Relaxed structures from a DFT study of these cases:
- a Si vacancy with added 3 H near the interface of Si3N4 on Si(001)
- a Si vacancy near the interface of Si3N4 on Si(001)

They can include metastable forms and reference structures, such as a clean host or a free molecule. Learned potentials proposed many of the starting structures, and made any amorphous part.

A periodic cell (H21N72Si162, charge -1), relaxed in r2SCAN:
255
Lattice="11.5491 0 0 0 11.5491 0 0.5542 0.4135 28.1478" pbc="T T T"
N 6.868 3.534 0.03
Si 6.566 8.951 0.035
N 11.406 5.027 0.104
N 6.563 10.639 0.123
H 0.113 5.992 0.28
N 4.042 3.927 0.472
N 4.161 0.225 0.576
Si 9.718 0.46 0.794
Si 9.922 4.563 0.982
Si 9.721 8.474 0.968
Si 2.484 3.453 1.148
Si 5.646 3.796 1.215
Si 2.553 11.515 1.235
Si 2.821 7.719 1.322
Si 5.651 11.413 1.411
Si 5.217 7.833 1.541
Si 9.97 2.369 2.216
Si 2.13 5.659 2.342
Si 9.773 6.395 2.378
Si 5.889 5.807 2.506
Si 9.636 10.207 2.483
Si 5.998 1.913 2.576
Si 2.168 9.632 2.571
Si 2.27 1.798 2.705
Si 5.721 9.675 2.927
Si 8.04 2.156 3.724
Si 0.19 6.053 3.7
Si 0.204 2.142 3.786
Si 7.877 6.047 3.771
Si 0.105 9.878 3.764
Si 3.97 5.768 3.886
Si 7.829 9.844 3.95
Si 4.15 1.923 4.052
Si 3.843 9.729 4.216
Si 0.189 4.102 5.106
Si 7.934 4.073 5.114
Si 0.174 7.922 5.14
Si 0.171 0.217 5.192
Si 7.898 0.264 5.225
Si 7.857 7.882 5.241
Si 4.05 3.92 5.296
Si 3.953 7.696 5.315
Si 4.008 0.115 5.49
Si 9.836 4.048 6.51
Si 9.817 7.853 6.549
Si 9.815 0.17 6.597
Si 2.068 4.022 6.561
Si 6.023 4.022 6.556
Si 2.027 7.841 6.613
Si 5.933 7.834 6.596
Si 2.018 0.194 6.687
Si 6.015 0.177 6.681
Si 9.82 2.14 7.912
Si 5.97 5.924 7.95
Si 9.825 5.938 7.925
Si 9.813 9.761 7.949
Si 2.045 2.144 7.986
Si 5.979 2.137 7.975
Si 2.062 5.923 7.955
Si 5.975 9.749 7.972
Si 2.073 9.761 7.976
Si 4.014 2.143 9.296
Si 7.914 2.136 9.306
Si 11.693 2.138 9.349
Si 4.015 5.947 9.284
Si 7.896 5.935 9.287
Si 11.72 5.92 9.332
Si 7.889 9.731 9.334
Si 4.025 9.766 9.308
Si 11.722 9.736 9.353
Si 4.024 0.175 10.601
Si 7.898 0.174 10.6
Si 11.722 0.164 10.631
Si 11.725 4.049 10.739
Si 4.005 4.06 10.68
Si 7.885 4.058 10.69
Si 4.022 7.836 10.699
Si 7.885 7.798 10.713
Si 11.736 7.804 10.742
Si 5.96 0.207 11.926
Si 2.11 0.189 11.965
Si 5.931 4.074 12.029
Si 9.802 11.661 11.97
Si 2.12 4.065 12.099
Si 9.793 4.066 12.067
Si 2.124 7.819 12.122
Si 5.944 7.799 12.076
Si 9.797 7.768 12.09
Si 5.896 2.123 13.306
Si 9.804 2.065 13.25
Si 9.808 9.735 13.344
Si 2.082 9.84 13.341
Si 6.017 9.829 13.252
Si 2.152 2.088 13.36
Si 2.14 5.917 13.601
Si 5.891 5.896 13.551
Si 9.798 5.903 13.572
Si 7.865 2.012 14.533
Si 4.095 9.937 14.534
Si 11.718 2.039 14.582
Si 7.887 9.718 14.684
Si 11.704 9.745 14.718
Si 4.045 2.182 14.786
Si 7.818 5.837 14.916
Si 11.744 5.928 14.965
Si 4.038 5.909 15.105
Si 7.917 11.71 15.927
Si 4.124 8.177 15.991
Si 11.566 11.724 15.963
Si 4.205 11.76 16.009
Si 7.869 3.735 16.081
Si 11.709 3.811 16.087
Si 7.793 7.848 16.163
Si 0.325 7.947 16.251
Si 3.992 3.806 16.571
H 1.249 11.717 16.752
H 3.02 11.688 16.883
H 9.634 9.776 17.112
Si 9.71 0.695 17.311
Si 9.801 3.165 17.294
Si 9.772 8.291 17.309
Si 2.392 8.668 17.447
Si 6.113 11.673 17.376
Si 5.919 8.502 17.468
Si 6.169 3.207 17.645
Si 1.792 3.413 17.752
H 2.099 1.085 18.164
N 6.137 10.107 18.169
N 2.164 10.101 18.262
N 6.297 1.536 18.453
N 1.632 1.871 18.611
N 2.768 7.357 18.564
H 6.394 6.667 18.848
N 5.653 7.356 18.75
N 9.797 4.015 18.884
N 6.641 4.324 18.95
H 6.879 10.06 18.879
N 1.296 4.615 18.953
H 11.581 7.224 18.958
Si 4.173 6.809 19.415
Si 9.97 11.171 19.434
N 4.007 5.074 19.46
N 11.153 9.909 19.47
Si 1.366 7.358 19.578
Si 9.857 8.735 19.616
Si 8.218 4.072 19.676
Si 1.323 10.14 19.703
Si 11.319 4.289 19.778
Si 0.796 1.415 20.092
N 8.763 10.098 20.126
Si 6.423 1.677 20.217
Si 5.359 4.283 20.195
N 10.683 0.901 20.263
Si 2.447 4.909 20.287
H 10.05 1.677 20.423
N 7.821 2.627 20.628
N 1.62 8.75 20.612
N 5.102 2.685 20.696
N 0.493 2.98 20.693
N 1.621 11.553 20.773
N 1.743 6.347 20.864
H 3.998 10.222 20.876
N 9.303 7.78 20.991
H 6.137 8.659 21.043
N 8.377 5.064 21.089
N 4.168 7.162 21.199
N 10.932 5.106 21.291
N 6.002 0.559 21.514
Si 2.591 7.739 21.548
H 6.51 5.771 21.608
Si 8.359 9.232 21.59
N 5.778 5.076 21.68
Si 9.578 6.172 21.683
N 6.632 9.22 21.736
N 3.084 4.372 21.831
N 3.994 10.39 21.885
Si 8.285 3.606 22.002
Si 11.239 3.531 22.069
Si 4.881 1.788 22.154
Si 4.283 5.697 22.218
Si 2.647 11.469 22.201
Si 5.703 10.569 22.286
N 3.169 1.572 22.381
N 9.777 2.808 22.397
H 11.614 8.689 22.398
Si 2.499 3.104 22.845
H 11.033 11.568 22.798
N 11.323 7.985 23.068
N 2.439 8.064 23.146
N 0.813 3.054 23.236
N 8.97 9.554 23.231
N 9.274 6.438 23.42
N 7.979 3.822 23.721
N 5.442 2.034 23.817
Si 9.826 8.101 23.821
N 2.099 10.836 23.802
N 10.896 11.539 23.809
N 8.224 0.952 23.86
Si 9.098 2.429 23.91
N 4.221 5.94 23.928
Si 1.116 7.433 23.944
N 6.057 10.822 24.003
N 1.355 5.789 24.115
H 4.443 7.927 24.249
Si 9.234 11.09 24.172
Si 2.677 9.251 24.323
Si 6.589 0.882 24.439
N 3.079 3.525 24.388
H 0.59 5.277 24.542
Si 8.389 5.342 24.479
N 4.31 8.822 24.711
Si 2.826 5.199 24.752
Si 0.806 11.537 24.766
Si 11.977 2.74 24.851
N 7.037 6.307 24.897
Si 5.494 5.636 25.026
N 10.267 2.513 25.085
Si 4.468 2.795 25.068
N 1.416 8.433 25.344
Si 5.565 9.774 25.287
N 1.292 1.483 25.539
N 10.104 8.399 25.554
N 5.243 4.133 25.8
N 11.943 4.077 25.921
N 8.816 10.841 25.854
N 9.118 4.902 26.014
N 11.889 10.716 26.144
N 6.581 1.009 26.188
N 3.928 1.729 26.317
Si 10.299 3.73 26.255
N 6.989 8.842 26.288
Si 11.669 9.038 26.26
Si 8.828 9.228 26.35
N 2.816 5.331 26.498
Si 6.766 7.077 26.451
N 4.761 10.579 26.53
N 5.193 6.514 26.585
Si 2.309 1.714 26.938
Si 5.043 0.635 27
H 4.037 10.041 26.987
Si 8.007 11.939 27.027
Si 4.444 5.056 27.077
Si 1.419 4.571 27.168
H 10.235 3.267 27.64
Si 8.587 5.092 27.682
N 7.789 6.588 27.7
Si 12.002 11.077 27.82
N 9.036 1.329 27.903
N 2.059 3.175 27.946
H 2.991 8.316 28.041
N 11.609 9.251 28.03
N 2.043 11.879 27.994
H 7.762 2.98 28.119
H 8.39 7.318 28.073
N 8.849 9.004 28.063

A periodic cell (H21N72Si162, charge -1), relaxed in r2SCAN:
255
Lattice="11.5491 0 0 0 11.5491 0 0.5542 0.4135 28.1478" pbc="T T T"
N 6.87 3.534 0.032
Si 6.565 8.951 0.036
N 11.408 5.03 0.108
N 6.563 10.638 0.124
H 0.117 5.993 0.287
N 4.044 3.929 0.471
N 4.162 0.222 0.576
Si 9.72 0.461 0.793
Si 9.921 4.567 0.983
Si 9.722 8.474 0.967
Si 2.486 3.454 1.149
Si 5.647 3.797 1.215
Si 2.554 11.514 1.236
Si 2.821 7.719 1.323
Si 5.652 11.412 1.411
Si 5.216 7.833 1.541
Si 9.97 2.371 2.215
Si 2.131 5.659 2.343
Si 9.774 6.397 2.379
Si 5.889 5.808 2.507
Si 9.637 10.208 2.482
Si 5.998 1.914 2.575
Si 2.169 9.631 2.572
Si 2.271 1.798 2.705
Si 5.721 9.675 2.927
Si 8.041 2.157 3.723
Si 0.19 6.053 3.7
Si 0.204 2.144 3.785
Si 7.877 6.049 3.771
Si 0.106 9.879 3.763
Si 3.97 5.768 3.886
Si 7.83 9.845 3.949
Si 4.15 1.924 4.052
Si 3.844 9.73 4.216
Si 0.189 4.103 5.106
Si 7.934 4.074 5.113
Si 0.175 7.924 5.138
Si 0.171 0.218 5.19
Si 7.898 0.265 5.223
Si 7.857 7.884 5.24
Si 4.05 3.921 5.297
Si 3.953 7.697 5.315
Si 4.008 0.116 5.49
Si 9.835 4.05 6.511
Si 9.818 7.855 6.546
Si 9.816 0.171 6.595
Si 2.068 4.023 6.561
Si 6.023 4.024 6.555
Si 2.027 7.843 6.612
Si 5.933 7.835 6.595
Si 2.018 0.196 6.686
Si 6.016 0.179 6.679
Si 9.819 2.141 7.911
Si 5.97 5.925 7.948
Si 9.826 5.942 7.923
Si 9.813 9.762 7.947
Si 2.044 2.145 7.985
Si 5.981 2.139 7.974
Si 2.062 5.925 7.955
Si 2.073 9.762 7.975
Si 5.975 9.751 7.97
Si 4.015 2.146 9.294
Si 7.915 2.137 9.306
Si 11.692 2.14 9.348
Si 4.015 5.949 9.282
Si 7.897 5.941 9.285
Si 11.72 5.921 9.332
Si 7.889 9.732 9.33
Si 4.025 9.768 9.306
Si 11.722 9.737 9.351
Si 4.024 0.177 10.598
Si 7.898 0.172 10.598
Si 11.721 0.165 10.629
Si 4.008 4.062 10.676
Si 7.894 4.063 10.685
Si 11.726 4.051 10.738
Si 4.022 7.838 10.696
Si 7.879 7.804 10.713
Si 11.734 7.805 10.74
Si 5.96 0.211 11.924
Si 2.11 0.196 11.961
Si 5.941 4.083 12.017
Si 9.801 11.662 11.968
Si 2.122 4.065 12.095
Si 9.797 4.066 12.07
Si 2.124 7.818 12.119
Si 5.938 7.807 12.081
Si 9.793 7.767 12.085
Si 5.914 2.134 13.291
Si 9.811 2.063 13.254
Si 9.796 9.732 13.339
Si 2.073 9.842 13.33
Si 6.003 9.84 13.262
Si 2.16 2.09 13.361
Si 5.894 5.896 13.546
Si 2.147 5.917 13.598
Si 9.799 5.908 13.572
Si 7.87 2.014 14.535
Si 4.071 9.955 14.544
Si 11.725 2.047 14.582
Si 7.878 9.723 14.685
Si 11.696 9.755 14.706
Si 4.071 2.214 14.764
Si 7.818 5.829 14.915
Si 11.751 5.914 14.96
Si 4.045 5.876 15.104
Si 7.916 11.711 15.932
Si 4.218 0.252 15.995
Si 4.146 8.16 15.959
Si 11.557 11.727 15.957
Si 7.873 3.733 16.089
Si 11.725 3.811 16.095
Si 7.787 7.844 16.154
Si 11.848 7.946 16.231
Si 3.963 3.784 16.598
H 3.015 0.423 16.835
H 1.234 11.772 16.751
H 9.627 9.78 17.105
Si 9.713 0.708 17.311
Si 9.811 3.171 17.292
Si 9.759 8.297 17.309
Si 2.389 8.55 17.395
Si 6.112 11.677 17.382
Si 5.915 8.497 17.466
Si 6.163 3.207 17.642
Si 1.739 3.296 17.795
H 2.373 10.898 17.821
N 6.116 10.103 18.169
N 2.26 10.024 18.323
N 6.302 1.531 18.458
N 1.491 1.807 18.527
N 2.739 7.323 18.564
N 5.636 7.343 18.738
H 6.364 6.636 18.813
N 9.802 4.005 18.887
N 1.293 4.62 18.95
H 6.847 10.056 18.89
N 6.643 4.321 18.95
H 11.55 7.188 18.958
Si 4.163 6.789 19.416
N 11.17 9.915 19.419
Si 9.98 11.19 19.434
N 4.004 5.061 19.463
Si 1.335 7.286 19.581
Si 9.863 8.739 19.61
Si 8.224 4.066 19.675
Si 11.332 4.265 19.786
Si 1.302 10.141 19.773
Si 0.805 1.431 20.012
N 8.787 10.099 20.127
Si 6.426 1.675 20.22
Si 5.363 4.277 20.196
N 10.694 0.88 20.305
Si 2.439 4.872 20.287
H 10.064 1.645 20.52
N 7.822 2.625 20.632
N 1.608 8.709 20.574
N 5.105 2.681 20.7
N 0.504 2.973 20.72
N 1.63 11.544 20.772
N 1.745 6.317 20.88
H 4.009 10.227 20.877
N 9.315 7.781 20.984
H 6.144 8.653 21.045
N 8.376 5.063 21.088
N 4.162 7.156 21.192
N 10.932 5.099 21.296
N 6.004 0.556 21.517
Si 2.584 7.72 21.541
H 6.511 5.771 21.607
Si 8.37 9.232 21.588
N 5.778 5.076 21.68
Si 9.583 6.166 21.679
N 6.642 9.223 21.728
N 3.091 4.358 21.835
N 3.997 10.386 21.887
Si 8.287 3.607 22.003
Si 11.242 3.526 22.08
Si 4.881 1.786 22.157
Si 4.28 5.686 22.216
Si 2.65 11.47 22.201
Si 5.708 10.566 22.287
N 3.171 1.567 22.386
N 9.775 2.806 22.404
H 11.608 8.716 22.431
Si 2.495 3.097 22.85
H 11.026 11.61 22.798
N 11.32 7.981 23.067
N 2.428 8.074 23.132
N 8.974 9.554 23.231
N 0.812 3.055 23.253
N 9.272 6.438 23.417
N 7.977 3.824 23.723
N 5.444 2.032 23.819
Si 9.823 8.097 23.824
N 2.102 10.838 23.803
N 10.898 11.544 23.81
N 8.224 0.951 23.863
Si 9.095 2.43 23.915
N 4.217 5.94 23.925
Si 1.115 7.432 23.942
N 6.059 10.818 24.004
N 1.356 5.789 24.114
H 4.44 7.924 24.246
Si 9.238 11.091 24.173
Si 2.675 9.253 24.318
Si 6.589 0.88 24.44
N 3.08 3.522 24.391
H 0.59 5.275 24.535
Si 8.386 5.344 24.478
N 4.308 8.82 24.706
Si 2.825 5.195 24.753
Si 0.807 11.539 24.766
Si 11.972 2.739 24.863
N 7.035 6.309 24.896
Si 5.492 5.638 25.024
N 10.262 2.514 25.094
Si 4.47 2.794 25.07
N 1.418 8.432 25.34
Si 5.563 9.771 25.287
N 1.291 1.482 25.546
N 10.103 8.397 25.555
N 5.244 4.135 25.8
N 11.939 4.078 25.929
N 8.818 10.84 25.855
N 9.116 4.909 26.014
N 11.891 10.714 26.142
N 6.581 1.006 26.189
N 3.93 1.729 26.32
Si 10.295 3.735 26.259
N 6.989 8.842 26.289
Si 11.67 9.036 26.259
Si 8.828 9.227 26.351
N 2.815 5.331 26.499
Si 6.764 7.078 26.451
N 4.759 10.577 26.529
N 5.191 6.517 26.583
Si 2.311 1.715 26.941
Si 5.043 0.633 27.001
H 4.032 10.041 26.984
Si 8.008 11.938 27.027
Si 4.444 5.057 27.076
Si 1.418 4.573 27.172
H 10.223 3.273 27.643
Si 8.586 5.095 27.683
N 7.783 6.589 27.702
Si 12.003 11.076 27.818
N 9.035 1.328 27.904
N 2.06 3.176 27.949
H 2.991 8.316 28.042
N 11.61 9.25 28.029
N 2.044 11.878 27.996
H 7.766 2.98 28.12
H 8.385 7.319 28.074
N 8.849 9.003 28.064

A periodic cell (H21N72Si162, charge -1), relaxed in r2SCAN:
255
Lattice="11.5491 0 0 0 11.5491 0 0.5542 0.4135 28.1478" pbc="T T T"
N 6.864 3.535 0.025
Si 6.564 8.952 0.036
N 11.402 5.029 0.095
N 6.56 10.64 0.118
H 0.116 5.989 0.283
N 4.041 3.931 0.467
N 4.16 0.222 0.571
Si 9.717 0.46 0.792
Si 9.92 4.564 0.978
Si 9.721 8.473 0.965
Si 2.482 3.457 1.145
Si 5.645 3.799 1.212
Si 2.551 11.517 1.233
Si 2.818 7.723 1.322
Si 5.65 11.414 1.409
Si 5.215 7.834 1.54
Si 9.968 2.37 2.214
Si 2.128 5.662 2.342
Si 9.771 6.394 2.375
Si 5.887 5.809 2.506
Si 9.635 10.207 2.48
Si 5.996 1.916 2.574
Si 2.167 9.635 2.57
Si 2.268 1.801 2.702
Si 5.72 9.677 2.925
Si 8.038 2.16 3.724
Si 0.187 6.055 3.699
Si 0.203 2.146 3.784
Si 7.876 6.05 3.771
Si 0.104 9.882 3.763
Si 3.969 5.77 3.886
Si 7.828 9.847 3.949
Si 4.147 1.927 4.051
Si 3.843 9.732 4.215
Si 0.187 4.105 5.107
Si 7.932 4.077 5.115
Si 0.172 7.925 5.139
Si 0.168 0.221 5.191
Si 7.896 0.267 5.224
Si 7.855 7.886 5.241
Si 4.049 3.924 5.298
Si 3.951 7.7 5.316
Si 4.006 0.119 5.489
Si 9.834 4.053 6.513
Si 9.815 7.857 6.55
Si 9.813 0.175 6.597
Si 2.066 4.026 6.563
Si 6.021 4.027 6.558
Si 2.024 7.845 6.614
Si 5.931 7.838 6.597
Si 2.015 0.198 6.687
Si 6.013 0.182 6.681
Si 9.817 2.144 7.914
Si 9.825 5.945 7.929
Si 9.81 9.766 7.95
Si 2.042 2.147 7.987
Si 5.978 2.141 7.978
Si 2.06 5.928 7.958
Si 5.969 5.929 7.952
Si 2.07 9.765 7.977
Si 5.971 9.755 7.973
Si 4.011 2.146 9.298
Si 7.912 2.139 9.31
Si 7.895 5.943 9.292
Si 11.72 5.927 9.339
Si 4.013 5.952 9.286
Si 7.886 9.738 9.334
Si 4.021 9.773 9.309
Si 11.69 2.142 9.35
Si 11.718 9.742 9.353
Si 4.019 0.18 10.606
Si 7.889 0.177 10.606
Si 11.719 0.169 10.634
Si 4.007 4.064 10.68
Si 7.883 4.064 10.691
Si 11.726 4.052 10.742
Si 4.021 7.842 10.699
Si 7.878 7.81 10.718
Si 11.738 7.814 10.748
Si 5.954 0.213 11.936
Si 2.104 0.196 11.971
Si 5.932 4.07 12.031
Si 9.798 11.666 11.971
Si 2.122 4.062 12.101
Si 9.791 4.068 12.069
Si 2.129 7.837 12.129
Si 5.936 7.82 12.084
Si 9.794 7.78 12.091
Si 5.87 2.125 13.319
Si 9.792 2.067 13.256
Si 5.978 9.845 13.278
Si 2.164 2.091 13.372
Si 9.799 9.743 13.352
Si 2.108 9.854 13.357
Si 5.893 5.902 13.534
Si 2.148 5.923 13.591
Si 9.792 5.912 13.568
Si 7.848 2.008 14.531
Si 11.716 2.042 14.572
Si 4.084 10.057 14.608
Si 7.869 9.736 14.681
Si 11.712 9.766 14.709
Si 4.038 2.113 14.827
Si 7.811 5.839 14.911
Si 11.747 5.923 14.95
Si 4.049 5.904 15.087
Si 4.138 8.188 15.935
Si 7.877 11.715 15.942
Si 11.571 11.736 15.969
Si 7.853 3.737 16.074
Si 11.698 3.813 16.081
Si 7.769 7.855 16.149
Si 3.98 0.245 16.203
Si 11.836 7.948 16.228
Si 3.987 3.801 16.542
H 1.301 11.786 16.695
H 9.623 9.784 17.112
Si 9.695 0.705 17.293
Si 9.787 3.173 17.282
Si 9.745 8.297 17.301
Si 6.026 11.688 17.338
Si 2.38 8.53 17.376
Si 5.892 8.511 17.457
Si 6.15 3.204 17.637
Si 1.797 3.453 17.731
H 2.608 10.824 17.777
H 2.206 1.191 18.124
N 6.09 10.115 18.154
N 2.242 10.014 18.294
N 6.282 1.541 18.443
N 1.661 1.906 18.603
N 2.725 7.309 18.559
N 5.627 7.347 18.731
H 6.353 6.638 18.791
H 6.846 10.084 18.847
N 9.79 4.018 18.877
N 6.631 4.329 18.943
N 1.281 4.639 18.949
H 11.537 7.192 18.97
Si 4.158 6.79 19.406
N 11.172 9.913 19.408
Si 9.979 11.184 19.401
N 3.992 5.062 19.463
Si 1.329 7.296 19.579
Si 9.861 8.737 19.602
Si 8.209 4.076 19.666
Si 1.303 10.135 19.742
Si 11.308 4.291 19.768
Si 0.816 1.429 20.066
N 8.799 10.107 20.128
N 10.713 0.895 20.247
Si 6.418 1.677 20.198
Si 5.356 4.281 20.19
Si 2.436 4.888 20.295
H 10.078 1.666 20.426
N 7.818 2.627 20.616
N 1.61 8.72 20.571
N 5.101 2.685 20.695
N 0.502 2.986 20.683
N 1.648 11.55 20.744
N 1.732 6.327 20.883
H 4.015 10.228 20.865
N 9.314 7.783 20.98
H 6.16 8.68 21.007
N 8.373 5.064 21.082
N 4.156 7.158 21.185
N 10.926 5.101 21.286
N 6.004 0.56 21.506
Si 2.583 7.726 21.537
H 6.508 5.773 21.599
Si 8.374 9.237 21.583
N 5.774 5.079 21.673
Si 9.574 6.171 21.676
N 6.646 9.227 21.717
N 3.086 4.364 21.834
N 4.002 10.385 21.876
Si 8.287 3.602 21.989
Si 11.24 3.528 22.062
Si 4.888 1.789 22.15
Si 4.28 5.693 22.212
Si 2.664 11.468 22.2
Si 5.715 10.57 22.278
N 3.172 1.569 22.374
N 9.779 2.799 22.384
H 11.605 8.718 22.429
Si 2.501 3.099 22.848
H 11.025 11.588 22.794
N 11.318 7.98 23.062
N 2.426 8.076 23.127
N 0.813 3.049 23.228
N 8.973 9.553 23.228
N 9.272 6.437 23.413
N 7.984 3.82 23.709
N 5.443 2.033 23.814
Si 9.822 8.097 23.822
N 2.1 10.838 23.789
N 10.897 11.54 23.805
N 8.225 0.951 23.855
Si 9.1 2.427 23.9
N 4.217 5.942 23.921
Si 1.114 7.434 23.937
N 6.061 10.82 23.995
N 1.355 5.79 24.107
H 4.442 7.927 24.235
Si 9.235 11.089 24.171
Si 2.676 9.252 24.315
Si 6.59 0.881 24.435
N 3.079 3.523 24.388
H 0.591 5.281 24.54
Si 8.386 5.339 24.473
Si 2.825 5.199 24.749
N 4.309 8.823 24.696
Si 11.977 2.741 24.846
Si 0.807 11.541 24.761
N 7.036 6.306 24.889
Si 5.492 5.639 25.02
N 10.268 2.515 25.076
Si 4.47 2.794 25.067
N 1.417 8.436 25.334
Si 5.566 9.772 25.28
N 1.294 1.485 25.533
N 10.103 8.398 25.551
N 5.242 4.136 25.795
N 11.943 4.079 25.913
N 8.817 10.84 25.851
N 9.115 4.9 26.007
N 11.893 10.717 26.137
N 6.581 1.006 26.183
Si 10.299 3.73 26.249
N 3.93 1.728 26.314
N 6.988 8.842 26.281
Si 11.669 9.039 26.256
Si 8.826 9.227 26.349
Si 6.766 7.078 26.445
N 2.814 5.335 26.492
N 4.757 10.578 26.519
N 5.191 6.518 26.576
Si 2.31 1.715 26.935
Si 5.043 0.632 26.997
H 4.04 10.037 26.983
Si 8.007 11.939 27.024
Si 4.443 5.06 27.073
Si 1.417 4.573 27.163
H 10.237 3.265 27.632
Si 8.585 5.091 27.677
N 7.788 6.588 27.692
Si 12.001 11.079 27.815
N 9.036 1.329 27.898
N 2.059 3.177 27.939
H 2.99 8.319 28.04
N 11.607 9.253 28.024
N 2.042 11.88 27.99
H 7.759 2.981 28.116
H 8.386 7.318 28.071
N 8.847 9.004 28.06
